{"compound": "CuMo3Ti4", "space_group": "Pmmm, orthorhombic", "method": "r2SCAN", "shear modulus G [GPa]": 47.6, "elastic modulus [GPa]": 130, "negative ratio of transverse to axial strain": 0.37, "density [g/cm³]": 7.34, "incompressibility K [GPa]": 168, "A_U": 0.34}
{"compound": "bismuth magnesium titanate", "space_group": "P1, triclinic", "method": "r2SCAN", "shear modulus G [GPa]": 35.8, "elastic modulus [GPa]": 89.7, "negative ratio of transverse to axial strain": 0.25, "density [g/cm³]": 7.12, "incompressibility K [GPa]": 48.7, "A_U": 2.7}
{"compound": "GaInY2", "space_group": "P4/mmm, tetragonal", "method": "r2SCAN", "electronic density of states at the Fermi level N(E_F) [per eV per atom]": 0.49}
{"compound": "AuBi8Pd3", "space_group": "R-3, rhombohedral", "method": "r2SCAN+rVV10", "plasma energy [eV]": 3.91, "Fermi velocity v_F (rms) [×10⁵ m/s]": 6.14, "ρ_0λ product [×10⁻¹⁶ Ω m²]": 21.0, "ħω_p,min [eV]": 3.89, "maximum plasma frequency [eV]": 3.95, "ρ_0λ along the best axis [×10⁻¹⁶ Ω m²]": 21.0}
{"compound": "BaCuLaTe3", "space_group": "Pnma, orthorhombic", "method": "r2SCAN+rVV10", "C44 [GPa]": 30.1, "C55 [GPa]": 12.4, "C66 [GPa]": 21.9}
{"compound": "INb2Te6", "space_group": "P2_1/c, monoclinic", "method": "r2SCAN+rVV10", "electron mass parallel to the b-axis [mₑ]": 0.88, "m_e* (3° from [10−1]) [mₑ]": 0.99, "electron effective mass along [101] [mₑ]": 1.5}
{"compound": "YMgAu4Ga2", "space_group": "R-3m", "method": "r2SCAN", "B_0 [GPa]": 97}
{"compound": "O6OsPbTl2", "space_group": "R-3, rhombohedral", "method": "r2SCAN shifted to the HSE06 gap", "theoretical blueshift of the absorption onset from the bandgap [eV]": 0.36, "energy at which direct absorption first reaches 10 per micrometre [eV]": 1.25, "absorption coefficient at 589 nm from direct transitions [per μm]": 52, "limiting efficiency of a 0.5-micrometre-thick solar cell based on the direct absorption spectrum [%]": 13.7}
{"compound": "In7Pd4Y3", "space_group": "C2/m, monoclinic", "method": "r2SCAN", "ratio of absorption cross-section to particle volume for a small sphere suspended in water at wavelengths of 400 to 700 nm [μm²/μm³]": 22, "ratio of absorption cross-section to particle volume for a small sphere suspended in water at wavelengths of 700 to 1350 nm [μm²/μm³]": 4.3}
{"compound": "In2Mg5Sn4", "space_group": "P2/m, monoclinic", "method": "r2SCAN", "density of states at the Fermi level with spin-orbit coupling [per eV per atom]": 0.41}
{"compound": "Ca3Pt4Y3", "space_group": "Amm2, orthorhombic", "method": "r2SCAN", "plasma energy [eV]": 2.75, "Fermi velocity v_F (rms) [×10⁵ m/s]": 3.24, "ρ_0λ product [×10⁻¹⁶ Ω m²]": 23.2, "ħω_p,min [eV]": 2.50, "maximum plasma frequency [eV]": 3.14, "ρ_0λ along the best axis [×10⁻¹⁶ Ω m²]": 17.8}
{"compound": "AcBaCrO4", "space_group": "I4mm, tetragonal", "method": "HSE06", "theoretical smallest valence-to-conduction band separation at the same k-point [eV]": 3.88, "theoretical band gap including spin-orbit coupling [eV]": 3.90}
{"compound": "Cl5In3Mn", "space_group": "I4/mcm, tetragonal", "method": "r2SCAN+U+rVV10 shifted to the HSE06 gap", "n_o(589 nm)": 2.45, "refractive index along the c axis at 589 nm": 2.24}
{"compound": "Ca4NTe2", "space_group": "I4/mmm, tetragonal", "method": "r2SCAN+rVV10", "plasma energy [eV]": 2.61, "Fermi velocity v_F (rms) [×10⁵ m/s]": 3.85, "ρ_0λ product [×10⁻¹⁶ Ω m²]": 30.6, "ħω_p,min [eV]": 1.37, "maximum plasma frequency [eV]": 3.05, "ρ_0λ along the best axis [×10⁻¹⁶ Ω m²]": 23.0}
{"compound": "H16N4O7P2", "space_group": "C2/c, monoclinic", "method": "r2SCAN+rVV10", "K/G": 4.26, "speed of sound (longitudinal) [km/s]": 5.80, "transverse wave speed c_T [km/s]": 2.45, "Debye sound velocity v_D [km/s]": 2.77, "Θ_D [K]": 404, "κ_ph,min [W m⁻¹ K⁻¹]": 1.4}
{"compound": "MgTiCoNi", "space_group": "F-43m", "method": "r2SCAN", "imaginary part of the interband dielectric function at 0.5 eV": 38, "imaginary part of the interband dielectric function at 0.75 eV": 19, "imaginary part of the interband dielectric function at 1 eV": 21, "imaginary part of the interband dielectric function at 1.25 eV": 21, "imaginary part of the interband dielectric function at 1.5 eV": 24, "imaginary part of the interband dielectric function at 2 eV": 26}
{"compound": "Fe2Sn3", "space_group": "P-4c2, tetragonal", "method": "r2SCAN", "Fe–Sn nearest-neighbor distance [Å]": 2.58}
{"compound": "Ba2O5Sc2", "space_group": "P4/mmm, tetragonal", "method": "r2SCAN", "B_0 [GPa]": 116}
{"compound": "Cr5MnTa6", "space_group": "Immm, orthorhombic", "method": "r2SCAN", "absolute local spin moment on Ta including SOC [μ_B]": 0.22, "absolute local spin moment on Mn including SOC [μ_B]": 0.47, "total m_s (with SOC) [μB per formula unit]": 3.98}
{"compound": "CaIrLa3", "space_group": "P-1, triclinic", "method": "r2SCAN", "spontaneous magnetization [T]": 0.029, "spin polarisation at the Fermi level [%]": -5}
{"compound": "Fe4Ni15Si", "space_group": "P4/mmm, tetragonal", "method": "r2SCAN", "PDOS(E_F) of iron 3d orbitals per eV per atom of Fe": 0.25, "PDOS(E_F) of nickel 3d orbitals per eV per atom of Ni": 0.65, "PDOS(E_F) of silicon 3p orbitals per eV per atom of Si": 0.20}
{"compound": "CaCuScSe3", "space_group": "Cmcm, orthorhombic", "method": "HSE06", "theoretical bandgap energy [eV]": 1.5}
{"compound": "Ba2P2Pd", "space_group": "C2/m, monoclinic", "method": "r2SCAN+rVV10", "reflectivity at 450 nm [%]": 33, "reflectivity at 550 nm [%]": 29, "reflectivity at 633 nm [%]": 34, "reflectivity at 650 nm [%]": 34}
{"compound": "barium phosphate", "space_group": "P2_1/c, monoclinic", "method": "r2SCAN", "m*_DOS (electrons) [mₑ]": 0.59, "300 K effective density of conduction-band states N_C [per cm³]": 1.1e+19, "energy separation to the next conduction band [eV]": 0.73, "hole effective mass [mₑ]": 8.2, "hole density-of-states effective mass [mₑ]": 7.4, "effective density of states at the valence band edge at room temperature [per cm³]": 5.1e+20}